formula & space group & case & functional & remark & defect formation enthalpy ΔH$_f$ [eV] \\
\hline
ordered TaW$_{0.5}$Mo$_{0.5}$S$_4$ & Pmm2 & neutral V$_\text{Ta}$ (site 2 of 2), 24-atom cell, from the pure elements & optB88-vdW & - & 6.47 \\
NiAs-type BaO & P63/mmc & neutral O vacancy, 36-atom cell, Ba-rich & revPBE+D3(BJ) & doubtful: it includes the strain energy of another functional's geometry & 0.69 \\
CsRbSnI$_6$ & F$\bar{4}$3m & neutral Rb$_\text{Cs}$, 36-atom cell, from the pure elements & GGA-PBEsol & - & 0.28 \\
InGa2AlO6 & R3 & neutral In vacancy, 40-atom cell, from the pure elements & r²SCAN & doubtful: it includes the strain energy of another functional's geometry & 8.46 \\
ThAl3 & P63/mmc & neutral Th-on-Al antisite, 24-atom cell, Th-rich & PET-OMat-S (machine-learned potential) & - & 1.38 \\
Hf$_3$SnSe$_8$ & P$\bar{3}$m1 & neutral V$_\text{Hf}$, 36-atom cell, from the pure elements & SevenNet-0 (machine-learned potential) & doubtful: it includes the strain energy of another functional's geometry & 5.62 \\
Li3Bi & P63/mmc & neutral Bi vacancy, 24-atom cell, Li-rich & PBE+D3 & - & 0.90 \\
NbSnS$_3$Se & P3m1 & neutral Nb$_\text{i}$, 24-atom cell, from the pure elements & optB88-vdW & doubtful: it includes the strain energy of another functional's geometry & -0.01 \\
BiAgSeTe & R3m & neutral Te$_\text{Ag}$, 28-atom cell, from the pure elements & MACE-MPA-0 (machine-learned potential) & - & 0.84 \\
rutile-type ZrO2 & P42/mnm & neutral O interstitial, 24-atom cell, Zr-rich & LAK & doubtful: it includes the strain energy of another functional's geometry & 6.95 \\
indium metal & R$\bar{3}$m & neutral B$_\text{i}$, 27-atom cell, from the pure elements & r²SCAN & - & 1.99 \\
β-Ge3N4 & P63/m & neutral N vacancy (site 1 of 2), 28-atom cell, Ge-rich & MACE-MPA-0 (machine-learned potential) & - & 1.74 \\